| crystal | symmetry | system | method | remark | result |
|---|---|---|---|---|---|
| La2FeAlO6 | C2/m | Zn substituting for Al, 1 in 4 | DFT (r2SCAN) | not the ground state | net spin magnetic moment per cell 19 Bohr magnetons; maximum atom-resolved spin moment 3.974 Bohr magnetons |
| Ra2ZrO4 | I4/mmm | neutral Ra vacancy, 35-atom cell | optB86b-vdW | - | net spin magnetic moment per cell 2 Bohr magnetons; maximum atom-resolved spin moment 0.157 Bohr magnetons |
| SnZnSSe | - | indium substitutional on zinc (In(Zn)) in a sheet, 1 in 9 | DFT (r2SCAN) | doubtful | net spin magnetic moment per cell 0.500 Bohr magnetons; maximum atom-resolved spin moment 0.058 Bohr magnetons |
| monoclinic BaSr2ZnF8 (barium strontium zinc fluoride) | P2/m, no. 10 | neutral missing fluorine atom (V(F)) (4-fold site), 36-atom cell | DFT-PBEsol | - | net spin magnetic moment per cell 1 Bohr magnetons; maximum atom-resolved spin moment 0.279 Bohr magnetons |
| double perovskite MgLa2GeO6 | - | tungsten substitutional on lanthanum (W(La)), 1 in 6 | DFT (r2SCAN) | - | net spin magnetic moment per cell 3 Bohr magnetons; maximum atom-resolved spin moment 2.237 Bohr magnetons |
| Ca2MnBr6 (calcium manganese bromide) | - | sulfur substitutional on bromine (S(Br)) (next to 2 Ca and 1 Mn) in a sheet, 1 in 18 | DFT-PBEsol | - | net spin magnetic moment per cell 14 Bohr magnetons; maximum atom-resolved spin moment 4.479 Bohr magnetons |
| wurtzite-stannite Cu2ZnGeS4 | Pmn2_1, no. 31 | iridium substitutional on zinc (Ir(Zn)), 1 in 4 | DFT (r2SCAN) | - | net spin magnetic moment per cell 1 Bohr magnetons; maximum atom-resolved spin moment 0.459 Bohr magnetons |
| triclinic CsSnFBr2 | P-1, no. 2 | neutral missing bromine atom (V(Br)) (site 1 of 2), 30-atom cell | DFT (LDA) | - | net spin magnetic moment per cell 1 Bohr magnetons; maximum atom-resolved spin moment 0.689 Bohr magnetons |
| orthorhombic BaLaAuTe3 (barium lanthanum gold telluride) | Cmcm, no. 63 | cobalt substitutional on gold (Co(Au)), 1 in 6 | DFT (r2SCAN) | - | net spin magnetic moment per cell 2 Bohr magnetons; maximum atom-resolved spin moment 1.923 Bohr magnetons |
| monoclinic Cd5Zn2S7 (cadmium zinc sulfide) | Cm, no. 8 | neutral missing zinc atom (V(Zn)) (site 2 of 2), 28-atom cell | DFT (r2SCAN) | doubtful: the moment doesn't fit the electron count, so bands are partly filled on this k-mesh | net spin magnetic moment per cell 1.143 Bohr magnetons; maximum atom-resolved spin moment 0.308 Bohr magnetons |
| rhombohedral AgNCO | R-3, no. 148 | chromium substitutional on silver (Cr(Ag)), 1 in 6 | DFT-PBEsol | - | net spin magnetic moment per cell 5 Bohr magnetons; maximum atom-resolved spin moment 3.401 Bohr magnetons |
| tetragonal CdHg2SeTe2 | I-4m2, no. 119 | vanadium substitutional on cadmium, 1 in 5 | DFT-PBEsol | doubtful: the moment doesn't fit the electron count, so bands are partly filled on this k-mesh | net spin magnetic moment per cell 2.75 Bohr magnetons; maximum atom-resolved spin moment 2.211 Bohr magnetons |
| rhombohedral Sb2Te3 | - | rhenium substitutional on antimony (Re(Sb)), 1 in 14 | TM | - | net spin magnetic moment per cell 1.927 Bohr magnetons; maximum atom-resolved spin moment 1.105 Bohr magnetons |
| trigonal MgPb2Se3 (magnesium lead selenide) | P-3m1, no. 164 | neutral lead-on-selenium antisite defect (Pb(Se)) (site 4 of 4), 48-atom cell | mTASK | doubtful | net spin magnetic moment per cell 1.969 Bohr magnetons |
| Na6Np2O7N | Cmmm | close pair | DFT (r2SCAN) | - | net spin magnetic moment per cell 6 Bohr magnetons; maximum atom-resolved spin moment 2.195 Bohr magnetons |
| monoclinic Rb2CaZn2S4 (rubidium calcium zinc sulfide) | C2/m, no. 12 | indium substitutional on zinc (In(Zn)), 1 in 8 | DFT (r2SCAN) | - | net spin magnetic moment per cell 1 Bohr magnetons; maximum atom-resolved spin moment 0.207 Bohr magnetons |